HSE06 hybrid DFT run on tetragonal Al2InFe3 (space group P4/mmm, no. 123) (remark: doubtful: the cell isn't fully relaxed) finished: formation enthalpy = 0.05 eV atom⁻¹